When Ba2YCu3O7 (space group Pmmm) is calculated with LDA, the single-crystal elastic constant C33 is 200 GPa, the single-crystal elastic constant C44 is 61.4 GPa and the single-crystal elastic constant C66 is 98.2 GPa. We ran revPBE on ThOS (space group P4/nmm, #129) and found that its formation enthalpy is -2.89 eV atom⁻¹.